1. Al2CO (space group R-3m), +2% biaxial strain in the (11-20) plane: MACE-MPA-0 (machine-learned potential) total energy per atom referenced to zero strain 7.672 meV atom⁻¹, half-trace of the in-plane stress tensor (compression negative) 5.650 GPa
2. Sn3Si2 (space group Imm2), -0.5% uniaxial strain along [010]: hybrid DFT (HSE06) total energy per atom referenced to zero strain 0.233 meV atom⁻¹, uniaxial stress (tension positive) -0.520 GPa
3. PbIn2Br2I2 (space group C2/m), +2.4% biaxial strain in the (100) plane: DFT-PBEsol total energy per atom referenced to zero strain 3.508 meV atom⁻¹, half-trace of the in-plane stress tensor (compression negative) 0.613 GPa
4. GaInCu2Se4 (space group I-4), +1% uniaxial strain along [110]: DFT-PBEsol total energy per atom referenced to zero strain 0.496 meV atom⁻¹, uniaxial stress (tension positive) 0.708 GPa
5. GaCu2BS4 (space group I-4), +1.5% uniaxial strain along [100]: DFT (r2SCAN) total energy per atom referenced to zero strain 1.036 meV atom⁻¹, uniaxial stress (tension positive) 1.371 GPa
6. CrHf2N3 (space group Immm), +1.5% biaxial strain in the (001) plane, other dimensions held: DFT-PBEsol (remark: doubtful: two programs disagree under PBEsol) total energy per atom referenced to zero strain 8.901 meV atom⁻¹
7. Al4InSb5 (space group I-4m2), -1.6% biaxial strain in the (001) plane: DFT-PBEsol total energy per atom referenced to zero strain 3.782 meV atom⁻¹, half-trace of the in-plane stress tensor (compression negative) -1.277 GPa
8. AgKO2 (space group C2/c), +1% biaxial strain in the (001) plane: AM05 total energy per atom referenced to zero strain 0.574 meV atom⁻¹, half-trace of the in-plane stress tensor (compression negative) 0.449 GPa
9. BiYNa2Te4 (space group P2/m), +1% biaxial strain in the (100) plane: DFT (r2SCAN) total energy per atom referenced to zero strain 1.063 meV atom⁻¹, half-trace of the in-plane stress tensor (compression negative) 0.517 GPa
10. Cd5MgTe6 (space group C222), +4.5% shear strain between [010] and [001]: DFT-PBEsol total energy per atom referenced to zero strain 4.094 meV atom⁻¹, stress in shear 0.858 GPa
11. brookite (TiO2), -0.8% uniaxial strain along [001]: r²SCAN+D3(BJ)-ATM total energy per atom referenced to zero strain 0.477 meV atom⁻¹, uniaxial stress (tension positive) -1.792 GPa
12. AlScPAs (space group R3m), +0.5% biaxial strain in the (11-20) plane: DFT-PBEsol total energy per atom referenced to zero strain 0.400 meV atom⁻¹, half-trace of the in-plane stress tensor (compression negative) 0.537 GPa